DFT results

Task: estimate the PET-MAD-S 1.6 (machine-learned potential) result for hexagonal HfWRuC (space group P-6m2).
Answer: GH 106.7 GPa, Young's modulus (Voigt–Reuss–Hill average) 279.6 GPa, second-order elastic constant C11 413.3 GPa, second-order elastic constant C12 126.7 GPa, second-order elastic constant C13 167.9 GPa and second-order elastic constant C33 472.3 GPa

Q: What does GGA-PBEsol give for antifluorite dirubidium selenide?
A: The GH is 7.02 GPa, the Young's modulus (Voigt–Reuss–Hill average) is 18.29 GPa, the second-order elastic constant C11 is 26.75 GPa, the second-order elastic constant C12 is 9.80 GPa and the second-order elastic constant C44 is 6.19 GPa.